Simulation summary

optB88-vdW//rev-vdW-DF2 gives the reaction OC(O)C(O)O* → OC(O)CO* + O* on Cu(111) (remark: the same calculation in rev-vdW-DF2 missed its lab check) an Ea from the adsorbed reactant of 1.21 eV. RPBE//rev-vdW-DF2 predicts that the reaction cyclo[C(CH2CH3)(SiH)CHCHCHCH]* → cyclo[C(CH2CH3)(Si)CHCHCHCH]* + H* on Ni/Si-terminated NiSi(010) (axes b < a < c) has an Ea from the adsorbed reactant of 0.46 eV.